DFT results

| crystal | space group | system | theory | remark | specific surface energy [J/m^2] |
|---|---|---|---|---|---|
| fluorite-type cobalt disilicide | #225 | (111) facet, 9.2 Å slab | DFT (LDA) | doubtful: it includes the strain energy of another functional's geometry | 1.86 |
| MnP-type NiSi | Pnma | (100) surface, 10.4 Å film | DFT-PBEsol | doubtful: it includes the strain energy of another functional's geometry | 2.42 |
| B2PSb | #156 | (11-20) facet, 5.2 Å slab | SevenNet-0 (machine-learned potential) | - | 0.55 |
| IrPdGe2 | Pmc21 | (010) surface, 12.4 Å film | DFT-r2SCAN | - | 1.59 |
| CuNiCo | #107 | (110) facet, 8.8 Å slab | PET-OMat-S (machine-learned potential) | - | 2.21 |
| AuCuSb2 | P-3m1 | (10-10) surface, 15.1 Å film | PET-MAD-S 1.6 (machine-learned potential) | - | 0.40 |
| InTl | #74 | (110) facet, 5.6 Å slab | DFT-PBE | - | 0.27 |
| Al5Ni2 | #166 | (11-20) facet, 5.7 Å slab | DFT-PBE | - | 1.30 |